{"formula": "RaSrCaFeS6", "sg": "F-43m", "case": "spins alternating (001) planes", "xc": "PBEsol", "mass density [g/cm^3]": 4.399, "average nearest-neighbor distance ⟨dNN⟩ [Å]": 2.509}
{"formula": "ZnCdCs4Ge2", "sg": "C2/m", "xc": "r2SCANh", "computed E_gap [eV]": 1.0}
{"formula": "BaTeBr6", "sg": "C2/m", "xc": "r2SCAN", "hole effective mass (harmonic mean over directions) [m_e]": 0.352}
{"formula": "PtCoY2", "sg": "P4/mmm", "case": "constrained to the Y2CoNi lattice", "xc": "v2-sregTM", "magnetic moment per atom [μB/atom]": 0.2}
{"formula": "Al2Co3Si", "sg": "P4/mmm", "case": "ferromagnetic configuration", "xc": "PBEsol+SOC", "magnetic moment per atom [μB/atom]": 0.2}
{"formula": "Al3RuCo4", "sg": "P4mm", "xc": "PET-OMat-S (machine-learned potential)", "B0 [GPa]": 163}
{"formula": "V3Mo2", "sg": "R-3m", "case": "-3% uniaxial strain along [11-20]", "xc": "r2SCAN", "a-axis lattice constant [Å]": 4.257, "c [Å]": 13.76, "mass density [g/cm^3]": 8.136, "average nearest-neighbor distance ⟨dNN⟩ [Å]": 2.555, "distance from vanadium to the closest atom in its first coordination shell [Å]": 2.549, "d_max from V to its first coordination shell [Å]": 3.071}
{"formula": "In4GaScAs6", "sg": "Pmm2", "xc": "r2SCAN", "hole effective mass (harmonic mean over directions) [m_e]": 0.257}
{"formula": "PtHfGe", "sg": "Pnma", "case": "biaxial ε∥ = +0.5%, (010) plane", "xc": "HSE06", "E_strained − E_unstrained [meV/atom]": 0.787, "average in-plane stress (σxx + σyy)/2 (tensile > 0) [GPa]": 1.498}
{"formula": "SnAuCu", "sg": "I4/mmm", "xc": "SevenNet-l3i5 (machine-learned potential)", "mean atomic volume [Å³ per atom]": 19}
{"formula": "W4VS6Se4", "sg": "P3m1", "xc": "LDA (VWN)", "N(E) within ~0.4 eV of EF [states/eV per atom]": 0.499, "maximum spin magnetic moment on a single atom [Bohr magnetons]": 0.001}
{"formula": "CoAgSn6", "sg": "R-3", "xc": "PET-OMat-S (machine-learned potential)", "ΔHf [eV atom⁻¹]": 0.0}